Calculated properties

Formula; Symmetry; Functional; Result
PbZrO4; I4_1/a; AMSET without the carriers' screening of phonons (r²SCAN's bands fitted to HSE06's, with spin-orbit coupling); "AMSET-calculated electron mobility μ_e at 900 K 6 cm² V⁻¹ s⁻¹; AMSET power factor at 900 K and optimal electron doping 2.4 μW/(cm K²); AMSET thermopower at n = 10¹⁹ cm⁻³ and T = 900 K -334 uV/K; zT_max (n-type, 900 K, assumed κ_lat) 0.18; electron mobility μ_e at 900 K along the second-highest-mobility axis (AMSET) 7 cm² V⁻¹ s⁻¹; polar optical phonon scattering rate of electrons in the pure crystal at 900 K 540.8 per ps"
Y3Pd4; R-3; linear response in PBEsol; λ_ep 0.24
CaV3O8; P2_1/m; r²SCAN+U, from the elastic constants; "longitudinal sound velocity v_l (polycrystalline average) 6.41 km s⁻¹; shear-wave speed in the polycrystal 3.67 km s⁻¹; Debye temperature (T_D) derived from the elastic tensor 510 K"
SrNiO3; Pm-3m; r²SCAN+DMFT at 600 K with no U on the anions; "DMFT optical conductivity integrated up to 0.5 eV, normalized to the band-structure value 92 %; daylight transmittance of a 10 nm film of the metal from dynamical mean-field theory 59 %; DMFT solar absorptance of a flat surface 38.2 %; absorption coefficient at a wavelength of 5000 nm from dynamical mean-field theory 42.1 per μm; reflectivity at 5000 nm (DMFT) 94 %; band gap in the paramagnetic state (DMFT optics) 0.0 eV"